Simulation summary

At the rev-vdW-DF2 level, the reaction Hf(N(CH3)2)(NH2)(Cp)* → Hf(NH2)(Cp)* + N(CH3)2* on Hf/N-terminated HfN(100) shows a transition-state Hf–N bond length for the bond being broken of 3.42 Å, a TS imaginary mode frequency with a frozen slab (absolute value) of 160 1/cm, a transition-state net Bader charge of the adsorbate of -0.71 e and a ZPE correction to E_a,fwd of -0.07 eV.